According to DFT (LDA), Au4AgIn (Cmmm) (remark: doubtful: it includes the strain energy of another functional's geometry) has a formation energy from the elements of -0.07 eV/atom.

According to SevenNet-l3i5 (machine-learned potential), AgHgAlGaO4 (P3m1) (1/1 superlattice) has a formation energy from the elements of -1.54 eV/atom.

According to DFT-PBEsol, B2 NdHg has a lattice parameter a of 3.777 Å, a volumetric mass density of 10.63 g/cm^3, a mean nearest-neighbor separation of 3.271 Å and an average distance d_avg from Hg to the 8 nearest atoms of 3.271 Å. Experimentally, NdHg (Pm-3m) has a = 3.77 Å (A2, ordered as B2).

According to r2SCAN+D3(BJ), TaNbS4 (P-3m1) (4/4 superlattice) has a volumetric mass density of 5.798 g/cm^3, a mean nearest-neighbor separation of 2.469 Å, a lattice parameter a of 3.326 Å, a length of lattice vector c of 48.10 Å, an average distance d_avg from Ta to the 6 nearest atoms of 2.467 Å and an average distance d_avg from Nb to the 6 nearest atoms of 2.470 Å.

According to WC, HfAuIn (F-43m) has a theoretical band gap of 0.36 eV.

At the DFT-HSE06 level, TaFe2Ni2Zn (P-4m2) (2/2 superlattice) shows a N(E) within ~0.4 eV of EF of 0.384 states/eV per atom, a spin polarization near the Fermi level of 11.22 % and a maximum local spin moment of 2.833 μB.

At the PBEsol+SOC level, LaZr2Pd2 (I4/mmm) shows a N(E) within ~0.4 eV of EF of 0.879 states/eV per atom.

At the DFT (LDA) level, SnBiTe3 (P2_1/m) shows a N(E) within ~0.4 eV of EF of 0.483 states/eV per atom.

At the TASK level, FeCo4 (I4/m) shows a N(E) within ~0.4 eV of EF of 0.753 states/eV per atom, a spin polarization near the Fermi level of -70.54 % and a maximum local spin moment of 2.863 μB.

At the DFT-r2SCAN level, TaWRu4In2 (R-3m) (2 + 2 superlattice) shows a formation energy from the elements of -0.16 eV/atom.

At the DFT-PBEsol level, Ta3W3Au2 (R-3) (2/2 superlattice) shows a formation energy from the elements of 0.10 eV/atom.

At the DFT-r2SCAN level, cubic Pt3Al shows a V/N of 14.7 Å³/atom.

At the DFT-PBEsol level, YLuNb2O8 (C2) (1/1 superlattice) (remark: doubtful) shows a me* of 1.46 m_0.

According to SevenNet-l3i5 (machine-learned potential), Rh2CoAl3 (Cmmm) has a V/N of 13.0 Å³/atom.

At the PET-OMat-S (machine-learned potential) level, NiHgGa (P4_2/mmc) shows a formation energy from the elements of -0.04 eV/atom.

According to GW (G0W0 from PBEsol), SnS (P21/m) has a theoretical band gap of 0.59 eV. Experiment gives SnS (Pnma) a band gap of 1.08 eV (300 K, optical absorption).

According to DFT-r2SCAN, CuAl2Ru2 (P2/c) (2/2 superlattice) has a volumetric mass density of 7.875 g/cm^3, a mean nearest-neighbor separation of 2.530 Å, a lattice parameter a of 6.599 Å, a cell length b of 5.337 Å, a length of lattice vector c of 9.057 Å and a conventional unit cell angle β of 122.3 °.

At the DFT-HSE06 level, Zr4SiGe (P4/mbm) (2/2 superlattice) shows a formation energy from the elements of -0.86 eV/atom.

According to SOGGA, Ti2ZnN (P6_3/mmc) has a theoretical band gap of 0.00 eV.

According to SG4, metacinnabar (mercury sulfide) has a VRH shear modulus G of 15.56 GPa, a Young's modulus (Voigt–Reuss–Hill average) of 42.93 GPa, an elastic stiffness constant C11 of 70.14 GPa, an elastic stiffness constant C12 of 54.03 GPa, an elastic stiffness constant C44 of 24.14 GPa and a νH of 0.380. In the lab, it shows a C11 of 81.3 GPa (β, 300 K), a C12 of 62.2 GPa (cubic) and a C44 of 26.4 GPa (cubic).

At the RPA@r2SCAN level, CVMo (P-3m1) (2/2 superlattice) shows a formation energy from the elements of -0.31 eV/atom.

At the WC level, Zr2B (R-3m) shows a N(E) within ~0.4 eV of EF of 0.696 states/eV per atom.

At the HSE06+D3 level, an isolated sheet of Sb2SSe2 (parallel-stacked bilayer, Se on top of S) shows an electron affinity χ of 4.83 eV.

According to DFT-r2SCAN, Al2SSe2 (I4_1md) has a formation energy from the elements of -1.05 eV/atom.

At the DFT-r2SCAN level, BaSr3In4As4 (I4mm) shows a formation energy from the elements of -0.89 eV/atom.

According to SOGGA, MoPtSi (Pnma) has a N(E) within ~0.4 eV of EF of 0.652 states/eV per atom.

According to PET-OMat-S (machine-learned potential), Cr4AlGa (P4/mmm) (1/1 superlattice) has a VRH shear modulus G of 90.34 GPa, a Young's modulus (Voigt–Reuss–Hill average) of 214.3 GPa, a νH of 0.186, a longitudinal wave speed cL in a polycrystal of 5.918 km/s, a polycrystalline transverse sound velocity of 3.674 km/s and a θD from elastic constants of 518.2 K.

At the r2SCAN+D4 level, Ba2Zn (I4/mmm) (remark: doubtful: it includes the strain energy of another functional's geometry) shows a formation energy from the elements of -0.13 eV/atom.

At the DFT-PBEsol level, NbMoWAl (P4/mmm) (1/1 superlattice) shows a bulk modulus B of 218 GPa.

At the DFT-PBEsol level, Cu3Ru3Ir2 (P-6m2) (1 + 1 superlattice) shows a V/N of 13.0 Å³/atom.

According to PET-OMAD-S (machine-learned potential), BaSrPb4 (P2_1/m) (2/2 superlattice) (remark: doubtful: it relaxed to a cell whose proportions differ from the given one's by over 8%) has a V/N of 35.2 Å³/atom.

At the rigid-ion Morse (force field) level, BaSrO2 (P-6m2) (3 + 3 superlattice) shows a VRH shear modulus G of 30.92 GPa, a Young's modulus (Voigt–Reuss–Hill average) of 79.75 GPa, a νH of 0.290, a longitudinal wave speed cL in a polycrystal of 4.306 km/s, a polycrystalline transverse sound velocity of 2.343 km/s and a θD from elastic constants of 291.9 K.